Calculated properties

We ran HSE on NbTaGa (#194) and found that its DOS near E$_{F}$ (about ±0.4 eV) is 0.528 states/eV per atom.
When Ta$_{3}$Te (#223) is calculated with GGA-PBEsol, the DOS near E$_{F}$ (about ±0.4 eV) is 0.507 states/eV per atom.
We ran PBEsol+SOC on MgZr$_{2}$ (#166) and found that its DOS near E$_{F}$ (about ±0.4 eV) is 0.907 states/eV per atom.
We ran GGA-PBEsol on NbRu$_{3}$ (#194) and found that its DOS near E$_{F}$ (about ±0.4 eV) is 1.166 states/eV per atom.
We ran r²SCAN on NiTi (P21/m) (remark: doubtful) and found that its DOS near E$_{F}$ (about ±0.4 eV) is 0.707 states/eV per atom.
We ran WC on ZrNi2SiGe (I4mm) (1 + 1 superlattice) and found that its DOS near E$_{F}$ (about ±0.4 eV) is 0.624 states/eV per atom.
We ran HSE on Ir$_{3}$SiGe (#10) (m/n superlattice, m = 1, n = 1) and found that its DOS near E$_{F}$ (about ±0.4 eV) is 0.174 states/eV per atom.
We ran GGA-PBEsol on Ti$_{3}$In (#59) and found that its DOS near E$_{F}$ (about ±0.4 eV) is 1.113 states/eV per atom.
When Ti$_{10}$VCr (#189) (m/n superlattice, m = 1, n = 1) is calculated with TM, the DOS near E$_{F}$ (about ±0.4 eV) is 1.387 states/eV per atom, the DOS spin polarization near E$_{F}$ is 12.23 % and the highest spin magnetic moment among all atomic sites is 2.684 μB.
When 1T-VSeS (#156) (m/n superlattice, m = 1, n = 1) is calculated with HSE06+D3(BJ), the DOS near E$_{F}$ (about ±0.4 eV) is 0.460 states/eV per atom.
We ran AM05 on MgSc2O (R-3m) and found that its DOS near E$_{F}$ (about ±0.4 eV) is 0.626 states/eV per atom.
We ran r2SCAN+D3(BJ) on Zr4S5Se2Te (P3m1) and found that its DOS near E$_{F}$ (about ±0.4 eV) is 0.239 states/eV per atom.
We ran HSE on HfZrCN (#187) (m/n superlattice, m = 2, n = 2) and found that its DOS near E$_{F}$ (about ±0.4 eV) is 0.222 states/eV per atom.
We ran r²SCAN on HfTiSe$_{3}$ (#11) and found that its DOS near E$_{F}$ (about ±0.4 eV) is 0.565 states/eV per atom.
We ran r²SCAN on Ti$_{4}$CO$_{2}$N (#123) (m/n superlattice, m = 2, n = 2) and found that its DOS near E$_{F}$ (about ±0.4 eV) is 0.500 states/eV per atom.
We ran WC on La$_{2}$Co$_{2}$Si$_{3}$Ge$_{3}$ (#25) (m/n superlattice, m = 1, n = 1) and found that its DOS near E$_{F}$ (about ±0.4 eV) is 0.377 states/eV per atom.
When CoSi (Pnma) is calculated with SOGGA, the DOS near E$_{F}$ (about ±0.4 eV) is 0.543 states/eV per atom.
When TiW$_{2}$Mn (#129) is calculated with r2SCAN-L, the DOS near E$_{F}$ (about ±0.4 eV) is 0.585 states/eV per atom.
We ran vdW-DF3-opt1 on HfZrGe2 (P21/m) (4 + 4 superlattice) and found that its DOS near E$_{F}$ (about ±0.4 eV) is 0.313 states/eV per atom.
We ran GGA-PBEsol on Pd$_{2}$Pt$_{2}$SiGe (#156) (m/n superlattice, m = 1, n = 1) and found that its DOS near E$_{F}$ (about ±0.4 eV) is 0.317 states/eV per atom.
When LaCuAuGe$_{2}$ (#119) is calculated with WC, the DOS near E$_{F}$ (about ±0.4 eV) is 0.274 states/eV per atom.
We ran r²SCAN on Ba$_{2}$ScBiN$_{6}$ (#123) (m/n superlattice, m = 2, n = 2) and found that its DOS near E$_{F}$ (about ±0.4 eV) is 1.008 states/eV per atom.
We ran BLYP on Ba2PtCuBi2 (P-6m2) and found that its DOS near E$_{F}$ (about ±0.4 eV) is 0.492 states/eV per atom.
We ran GGA-PBEsol on Ti$_{2}$MoCu (#123) and found that its DOS near E$_{F}$ (about ±0.4 eV) is 0.959 states/eV per atom.
When MnFeCo$_{6}$Ga$_{4}$ (#65) (m/n superlattice, m = 1, n = 1) is calculated with SCAN+rVV10, the DOS near E$_{F}$ (about ±0.4 eV) is 0.547 states/eV per atom, the DOS spin polarization near E$_{F}$ is -4.15 % and the highest spin magnetic moment among all atomic sites is 3.285 μB.
We ran MS-B86bl on Fe3Co3Pt2 (Pmm2) (1 + 1 superlattice) and found that its DOS near E$_{F}$ (about ±0.4 eV) is 0.928 states/eV per atom, its DOS spin polarization near E$_{F}$ is -58.15 % and its highest spin magnetic moment among all atomic sites is 2.796 μB.
When TiNi$_{2}$Ge$_{2}$ (#139) is calculated with r2SCAN-L, the DOS near E$_{F}$ (about ±0.4 eV) is 0.779 states/eV per atom.
We ran HSE on TiTa (Pmmn) and found that its DOS near E$_{F}$ (about ±0.4 eV) is 0.967 states/eV per atom.
When B1 InSe is calculated with GGA-PBEsol, the DOS near E$_{F}$ (about ±0.4 eV) is 0.450 states/eV per atom.
We ran MS2 on ordered TiSe$_{0.5}$S$_{0.5}$ (#187) (m/n superlattice, m = 1, n = 1) and found that its DOS near E$_{F}$ (about ±0.4 eV) is 0.284 states/eV per atom.
When HfFeZn$_{2}$Ag$_{2}$ (#115) (m/n superlattice, m = 2, n = 2) is calculated with AM05, the DOS near E$_{F}$ (about ±0.4 eV) is 0.777 states/eV per atom, the DOS spin polarization near E$_{F}$ is -62.94 % and the highest spin magnetic moment among all atomic sites is 2.368 μB.
We ran LDA on ordered Mo$_{0.5}$W$_{0.5}$Pt$_{2}$ (#47) (m/n superlattice, m = 1, n = 1) and found that its DOS near E$_{F}$ (about ±0.4 eV) is 0.561 states/eV per atom.